DFT results

| Crystal | Space group | Theory | Density of states within about 0.4 eV of the Fermi level [states/eV per atom] |
|---|---|---|---|
| Ga₂AsSb | R3m, #160 | DFT-PBEsol | 0.045 |